DFT results

Q: What does rev-vdW-DF2 give for InMe3 adsorbed on bare C54-TiSi2(001) (coverage 0.64 per nm², intact) (remark: the thin slab distorts; the surface is metastable, as it has a lower form; at best metastable, as a reacted form is lower in r2SCAN+rVV10)?
A: The shortest C-Ti bond length between adsorbate and surface is 2.30 Å.

Task: estimate the rev-vdW-DF2 result for CH3C(CH)CH2 adsorbed on N/Ti-terminated TiN(100).
Answer: minimum adsorbate–surface C–Ti distance 2.08 Å and longest C–C bond in the adsorbed species 1.51 Å